methylated amorphous SiO2 with 2.8 × 10¹⁴ Si-CH3/cm² and 1.4 × 10¹⁴ OH/cm² (SiOCH model), reaction Co(CO)3(NO) → Co(CO)2(NO)* + CO, 1.45 nm² surface unit cell | r2SCAN+rVV10 (remark: one patch of a glass that a learned potential made; the slab may have a lower form) | product-state length of the newly formed Co–O bond: 2.12 Å
Cu2O(100) with 5.6 bridging OH per nm² (a model of copper's native oxide), reaction CoCp(CO)2 → Co(C5H5)(CO)* + CO (CoCp(CO)2 = dicarbonyl(cyclopentadienyl)cobalt), 1.43 nm² cell | r2SCAN+rVV10 (remark: a structure isn't fully relaxed) | product-state length of the newly formed Co–O bond: 2.01 Å
OH-covered wurtzite CoO(0001) (5.7 bridging OH/nm²) as a model for the native oxide on Co, reaction OH* + EtOH → OEt* + H2O (EtOH = ethanol), 1.40 nm² surface unit cell | r2SCAN+rVV10 | product-state length of the newly formed Co–O bond: 1.86 Å